Compound  Symmetry  Case  expt.  Functional  Remark  Result
PtBr2  Pa-3  -  -  PET-OMat-S (machine-learned potential)  doubtful: the cell is unstable against strain in DFT  C11 -131.9 GPa; C12 168.9 GPa; C44 -5.71 GPa
CdMn3O4  Pmmm  -  -  MACE-MPA-0 (machine-learned potential)  not the ground state  GH 59.73 GPa; polycrystalline Young's modulus (Hill) 159.6 GPa; polycrystalline Poisson's ratio ν (Hill average) 0.336; longitudinal wave speed cL in a polycrystal 6.439 km/s; polycrystalline transverse sound velocity 3.202 km/s; θD from elastic constants 465.2 K
Ni3Pt3Fe2  Cm  -  -  HSE  -  density of states N(E) averaged over approximately EF ± 0.2 eV 0.363 states/eV per atom; spin polarization around the Fermi energy -27.13 %; maximum local spin moment 3.476 μB
C2H6N10O2  P-1  +2% biaxial strain in the (001) plane  -  B1WC  -  calculated band gap 4.67 eV
CS2  Cmce  -  -  HSE06+D3  -  calculated band gap 4.27 eV
W4VGe3  I4/mcm  -1.5% biaxial strain in the (001) plane  -  r²SCAN  -  cell parameter a 9.678 angstrom; c-axis lattice parameter 4.951 angstrom; theoretical density 14.38 g/cm^3; nearest-neighbor distance averaged over all atoms 2.531 angstrom; shortest bond length from V to its first coordination sphere 2.475 angstrom; longest V bond length in the first coordination shell 2.550 angstrom
Nb2TiZr3Ge4  Amm2  +6.75% shear strain between [001] and [010]  -  PET-OMat-S (machine-learned potential)  -  energy relative to the unstrained structure 20.44 meV per atom; σ_shear 5.827 GPa
Zn2Ga2Co3  R-3m  -  -  SOGGA  doubtful: the average over energy may be far from the value at the Fermi level itself, and can even change the other way  density of states N(E) averaged over approximately EF ± 0.2 eV 0.809 states/eV per atom
AlCr2ScO6  R3  +1.6% uniaxial strain along [0001], other dimensions held  -  r²SCAN  -  maximum local spin moment 2.606 μB; mL (most magnetic element) -0.022 μB; energy relative to the unstrained structure 2.703 meV per atom; longitudinal stress in uniaxial tension (+) or compression (−) 5.453 GPa
Hg2MgS3  Cc  -  -  SevenNet-l3i5 (machine-learned potential)  -  cell volume per atom 25.8 Å3/atom
Ni2Co3Mn  Amm2  -  -  r²SCAN  -  density of states N(E) averaged over approximately EF ± 0.2 eV 0.699 states/eV per atom; spin polarization around the Fermi energy -59.94 %; maximum local spin moment 3.486 μB
NbWCo8  P4/m  -  -  GGA-PBEsol  -  reflectance (589 nm) 61.57 %; refractive index n (λ = 589 nm) 4.129; 589 nm extinction coefficient 4.083; refractive index n (λ = 193 nm) 0.924; 193 nm extinction coefficient 2.267
TiV2HfN2  Pm  -  -  SevenNet-l3i5 (machine-learned potential)  doubtful: it relaxed to a cell whose proportions differ from the given one's by over 8%  lowest optical phonon frequency at Γ (imaginary shown as negative) 82.33 cm^-1
BaGe4O9  P321  -0.8% biaxial strain in the (11-20) plane  -  rigid-ion Morse (force field)  -  energy relative to the unstrained structure 0.801 meV per atom; avg. in-plane stress (+ = tension) -1.119 GPa
Mn3Si  Pm-3n  -  Mn3Si (Fm-3m): band gap = 0 eV (metallic, no gap)  r²SCAN+SOC  -  calculated band gap 0.00 eV
Ta3SBr7  Cm  -3% uniaxial strain along [010]  -  HSE06+D3(BJ)  -  calculated band gap 1.54 eV
FeNiSi  P63/mmc  -  -  mBEEF  -  magnetization M 0.82 Bohr magnetons per atom
Ti4Zr2GeAs2  Amm2  +3% biaxial strain in the (001) plane  -  r²SCAN  -  cell volume per atom 18.4 Å3/atom
MgCa2AsN  P4/mmm  -  -  GGA-PBEsol  -  cell volume per atom 18.8 Å3/atom
C20H10Br8O4  P-1  -  -  rVV10  without LO-TO splitting  highest phonon wavenumber at q = 0 (without LO–TO splitting) 3124 cm^-1
Sn2MoSe3Te3  P3m1  -  -  SCAN+rVV10  -  density of states N(E) averaged over approximately EF ± 0.2 eV 0.291 states/eV per atom
Fe4Mn2SiGe  P4/mmm  -  -  SevenNet-0 (machine-learned potential)  without LO-TO splitting  highest phonon wavenumber at q = 0 (without LO–TO splitting) 317 cm^-1
Fe2CoPd  P-6m2  -  -  r²SCAN  -  calculated band gap 0.00 eV
SnAl  P-6m2  -  -  HSE  -  calculated band gap 0.00 eV
Al3Ti9CN2  P-3m1  -  -  GGA-PBEsol  -  formation energy per atom -0.91 eV per atom
Co3ZrHf2  P4/mmm  -  -  HSEsol  -  density of states N(E) averaged over approximately EF ± 0.2 eV 0.325 states/eV per atom; spin polarization around the Fermi energy 55.74 %; maximum local spin moment 1.604 μB
PtFe3  P4/mmm  -  -  HSE  doubtful: it includes the strain energy of another functional's geometry  formation energy per atom -0.27 eV per atom
Pd3Pt3Y2  Pmmm  +3% biaxial strain in the (001) plane  -  SevenNet-0 (machine-learned potential)  -  energy relative to the unstrained structure 12.46 meV per atom; avg. in-plane stress (+ = tension) 3.515 GPa
TiW2Cu  P4mm  -  -  PET-MAD-S 1.6 (machine-learned potential)  -  bulk modulus B0 184 GPa
spinel Ni2GeO4  -  -  -  TASK  -  magnetization M 0.57 Bohr magnetons per atom
LaInS2  R-3m  -1.5% biaxial strain in the (0001) plane  -  HSE  -  calculated Eg^dir 2.647 eV; orientationally averaged effective hole mass (harmonic average) 0.347 m_0; energy relative to the unstrained structure 3.357 meV per atom; avg. in-plane stress (+ = tension) -1.198 GPa
MoPtSe4  C2/m  -  -  rev-vdW-DF2  -  cell volume per atom 21.1 Å3/atom